Calculated properties

LDA gives monoclinic In₂Ge₂O₇(110) surface (15.7 Å film) an electron affinity (EA) of 6.2 eV. r2SCAN+D3(BJ) gives an ultrathin sheet of monoclinic MoSeS (C2/m, No. 12) (1 layer) an electron affinity (EA) of 4.1 eV. HSE06 gives a sheet of InS an electron affinity (EA) of 3.5 eV. PBEsol gives monoclinic GeSiN₂O(010) surface (Cc, No. 9) (8.5 Å film) an electron affinity (EA) of 4.3 eV.